DFT results

| Crystal | System | Functional | Remark | Result |
|---|---|---|---|---|
| amorphous Ga-Zn oxide (Ga:Zn = 2:1) | Ga atom (neighbours O at 1.90, 1.91, 1.94, 1.94 and 1.94 Å; nearest metal Ga at 2.88 Å; 2.41 Å from the defect) at interstitial H (charge +1; as a hydroxyl; nearest metals Zn at 2.3 Å, Ga at 2.4 Å, Ga at 2.9 Å, Zn at 3.0 Å and Ga at 3.1 Å) | r2SCAN | such values missed their lab check; a learned potential made the glass; includes a lasting rearrangement of the glass | ⁷¹Ga quadrupolar coupling constant C_Q -12.8 MHz; asymmetry η$_{Q}$ of the quadrupole coupling tensor 0.74 |
| amorphous Ga$_{2}$O$_{3}$ | Ga atom (bonded to 5 O; 3.60 Å from the defect) at interstitial H (charge +1; as a hydroxyl; nearest metals Ga at 2.3 Å, Ga at 2.6 Å, Ga at 2.7 Å, Ga at 2.7 Å and Ga at 2.9 Å) | r2SCAN | such values missed their lab check; a learned potential made the glass | ⁷¹Ga quadrupolar coupling constant C_Q 17.2 MHz; asymmetry η$_{Q}$ of the quadrupole coupling tensor 0.70 |
| amorphous ternary oxide containing gallium and zinc in a mole ratio of 5 to 1 | Ga atom (bonded to 5 O at 1.83 to 2.14 Å), defect-free, quenched sample 7 | r2SCAN | such values missed their lab check; a learned potential made the glass | ⁷¹Ga quadrupolar coupling constant C_Q -17.5 MHz; asymmetry η$_{Q}$ of the quadrupole coupling tensor 0.85 |
| amorphous In-Ga-Zn-O (In:Ga:Zn = 2:3:1) | Ga atom (bonded to 5 O; 3.64 Å from the defect) at an O vacancy with one H 2.9 Å away (charge -1; as H on metal; the missing O was bonded to 1 In and 2 Ga; the metals nearest to the vacant site are Ga at 1.4 Å, Ga at 1.6 Å, In at 2.2 Å, Ga at 2.8 Å and Ga at 3.5 Å) | HSE06 on r²SCAN geometries | such values missed their lab check; a learned potential made the glass; metals trap two of the electrons, and in HSE06 such forms are almost never as stable as charge +1 | ⁷¹Ga quadrupolar coupling constant C_Q -15.5 MHz |